Simulation summary

r2SCANh predicts that ZnSe in F-43m, cubic (lattice fixed to that of ZnS) has a computed band gap of 3.32 eV. Experimentally, unstrained ZnSe (wurtzite, P63mc) has a band gap of 2.8 eV (300 K, direct). PET-OMat-S (machine-learned potential) predicts that PbAu₂P₂ in Cmcm, orthorhombic ((010) biaxial strain, ε = -0.75%) has an energy relative to the unstrained cell of 1.169 meV/atom and a mean in-plane stress, positive in tension of -1.144 GPa. PET-OMAD-S (machine-learned potential) gives In₂ZnSe₄ in I-4, tetragonal ((001) biaxial strain, ε = +1%) (remark: without LO-TO splitting) a highest zone-center phonon frequency of 210 cm⁻¹. AM05 gives Co₂CaGe₂ in I4/mmm, tetragonal a volume of 15.6 Å³ per atom. optB88-vdW gives NbN in F-43m (on the lattice of HfN) (remark: without LO-TO splitting) a highest zone-center phonon frequency of 337 cm⁻¹. PBE gives a freestanding sheet of ordered GaTe₀.₅Se₀.₂₅S₀.₂₅ (remark: doubtful) an electron affinity of 4.03 eV. PBE predicts that B2 ZnAu in Pm-3m, cubic (remark: without LO-TO splitting) has a highest zone-center phonon frequency of 131 cm⁻¹. PBEsol gives Nb2W5 in C2/m (+1% uniaxial strain along [100]) a volume of 16.2 Å³ per atom. rSCAN gives Mn₃CoLi₂O₈ in R3m, rhombohedral a largest spin moment on one atom of 2.631 μB. PBEsol predicts that Nb₂CrCN₂ in Immm, orthorhombic ((001) biaxial strain, ε = +2.4%) has a lattice constant a of 3.137 Å, a lattice constant b of 4.385 Å, a lattice constant c of 9.028 Å, a density of 7.429 g/cm³, a mean distance to the nearest neighbour of 2.127 Å and a shortest distance from N to its first shell of neighbours of 2.107 Å. PBE predicts that Fe₄RbBaAs₄ in Cmmm, orthorhombic has a formation energy of -0.40 eV per atom. GLLB-SC predicts that ordered SnGe₀.₅Si₁.₅N₄ in Pm, monoclinic ((001) biaxial strain, ε = +1%) has a mean electron effective mass of 0.34 electron masses.